Calculated properties

1. Zn(HCO2)(OH) (Cc): r2SCAN magnetic moment 0.0 μB per atom
2. trigonal CsPbBiS$_3$ (P3m1): r2SCAN magnetic moment 0.0 μB per atom
3. orthorhombic Sc$_3$CuC$_4$ (Immm): PBE magnetic moment 0.0 μB per atom
4. monoclinic NiTeO$_4$ (P2$_1$/c): r²SCAN+rVV10 magnetic moment 0.0 μB per atom
5. KNaAgBi (P21/c): r²SCAN+rVV10 magnetic moment 0.0 μB per atom
6. Ba(OH)I (Pnma): r²SCAN+rVV10 magnetic moment 0.0 μB per atom
7. monoclinic NaLi$_2$Al$_3$F$_{12}$ (C2/c): r²SCAN+rVV10 magnetic moment 0.0 μB per atom
8. hexagonal VRuAs (P$\bar{6}$2m): r2SCAN magnetic moment 0.0 μB per atom
9. cubic K$_3$NbS$_4$ (I$\bar{4}$3m): r2SCAN magnetic moment 0.0 μB per atom
10. tetragonal Ba$_2$Po$_5$Te (P4/mmm): r2SCAN magnetic moment 0.0 μB per atom
11. anti-ReO3-type trisodium nitride: r2SCAN magnetic moment 0.0 μB per atom
12. cubic perovskite CsHgF$_3$: r2SCAN magnetic moment 0.0 μB per atom
13. hexagonal TiNbS$_2$ (P$\bar{6}$m2): r2SCAN magnetic moment 0.0 μB per atom
14. tetragonal KAuS$_2$ (P4/mbm): r2SCAN magnetic moment 0.0 μB per atom
15. tetragonal LaOs$_2$Si$_2$ (I4/mmm): r²SCAN+rVV10 magnetic moment 0.0 μB per atom
16. monoclinic Cu$_4$SI$_2$ (P2$_1$): r²SCAN+D4 magnetic moment 0.0 μB per atom
17. triclinic HgVO$_3$ (P$\bar{1}$): r²SCAN+rVV10 magnetic moment 0.0 μB per atom
18. CaZnF4 (I41/a): vdW-DF3-opt2 magnetic moment 0.0 μB per atom
19. Ge6HBr5 (P3m1): vdW-DF-cx magnetic moment 0.0 μB per atom
20. orthorhombic NaTaB$_2$O$_6$ (Pna2$_1$): r2SCAN magnetic moment 0.0 μB per atom
21. tetragonal CaAuI (P4/nmm): optB86b-vdW magnetic moment 0.0 μB per atom
22. cubic LiSm (Pm$\bar{3}$m): r2SCAN (remark: 4f moments left out) magnetic moment 0.2 μB per atom
23. trigonal La$_2$GeI$_2$ (P$\bar{3}$m1): r²SCAN+rVV10 magnetic moment 0.0 μB per atom
24. KCoClF3 (P4bm): r²SCAN+rVV10 magnetic moment 0.0 μB per atom
25. hexagonal TlScTe$_2$ (P6$_3$/mmc): r2SCAN magnetic moment 0.0 μB per atom
26. rhombohedral PbMgZn$_2$Te$_4$ (R3m): r2SCAN magnetic moment 0.0 μB per atom
27. monoclinic SrSnS$_2$ (Pm): r²SCAN+rVV10 magnetic moment 0.0 μB per atom
28. YAuPb (F-43m): r2SCAN magnetic moment 0.0 μB per atom
29. KFeSeS (C2/m): r2SCAN magnetic moment 0.0 μB per atom
30. orthorhombic aluminium oxide (Cmc2$_1$): r2SCAN magnetic moment 0.0 μB per atom
31. orthorhombic PdSiS (Pca2$_1$): r²SCAN+rVV10 magnetic moment 0.0 μB per atom
32. tetragonal CsFeP (P4/nmm): PBEsol magnetic moment 0.0 μB per atom